DFT-r2SCAN run on CsCl-type HfOs finished: shear modulus = 131 GPa, Young's modulus = 332 GPa
DFT-r2SCAN run on barium sulphide (P63/mmc) finished: shear modulus = 25 GPa, Young's modulus = 63 GPa